gallium nitride, N<sub>i</sub>-B<sub>Ga</sub>, charge -1, Cs symmetry, local vibrational mode: the highest of 10, shared by the defect's N and B / r2SCAN meta-GGA / fractional contribution of the defect's nitrogen atom to the kinetic energy of the mode: 0.56 / fractional contribution of the defect's boron atom to the kinetic energy of the mode: 0.36 / modal KE fraction (N neighbor, 1.48 Å from defect N): 0.07 / inclination to the c axis of the motion of the nitrogen atom in the defect: 78 °